1. L12 Ir3Zr: DFT-PBEsol (remark: doubtful: it includes the strain energy of another functional's geometry) formation energy from the elements -0.69 eV atom⁻¹
2. 1T-PtSe2 [P-3m1], sheet, 2 layers: DFT (LDA) (remark: doubtful: the gap is so narrow that the bands may be crossed or inverted) calculated direct band gap 0.722 eV